## reaction CHCC* → CCC* + H* on Si-terminated ZrSi2(021) (axes c < a < b)
harmonic transition-state theory on rev-vdW-DF2 results
remark: this method missed its lab check on barriers
log10 of the forward rate coefficient in s⁻¹ at 200 °C: -0.7
log10 of the forward rate coefficient in s⁻¹ at 300 °C: 1.7
log10 of the forward rate coefficient in s⁻¹ at 400 °C: 3.4
log10 of the reverse rate constant in s⁻¹ at 300 °C, per site at unit coverages: 4.6